DFT results

GGA-PBEsol gives BiRbS$_2$ [#166] a heat of formation of -0.81 eV/atom.